Calculations on interstitial H near the interface of Si0.5Ge0.5 strained to Si(001) (6.8 Å on the Si side of interface 1, coordinated by 2 Si at charge +1 and by 1 Si at charge -1) with TASK (remark: one site in one model; the same calculation in HSE06 missed its lab check) yield a Fermi level position above the Si0.5Ge0.5 VBM where the stable charge state changes between +1 and -1 of 0.17 eV.
Calculations on interstitial H near the interface of SiO2 on Si0.5Ge0.5(001) strained to Si (1.8 Å into the amorphous SiO2 from interface 1, bonded to 1 Si at charge +1, bonded to 1 Si at charge -1) with HSE06 (remark: one site in one model; one charge is only metastable; this method missed its lab check) yield a Fermi level position above the Si0.5Ge0.5 VBM where the stable charge state changes between +1 and 0 of -0.23 eV, an energy from the +1/0 defect transition level up to the Si0.5Ge0.5 CBM of 0.97 eV, a (+1/0) charge transition level above the a-SiO2 VBM of 3.87 eV and a CTL (+1/0) depth below the a-SiO2 CBM of 3.61 eV.
With HSE06, we obtain for a Si-centred dangling bond with mixed Si₂Ge back-bonding in HfO2/SiO2/Si0.5Ge0.5(001) strained to Si (0.6 Å inside Si0.5Ge0.5 from its lower (001) interface with SiO2 (interface 4)) (remark: one site in one model; this method failed its lab check on Si and SiC) a Fermi level position above the Si0.5Ge0.5 VBM where the stable charge state changes between 0 and -1 of 0.29 eV.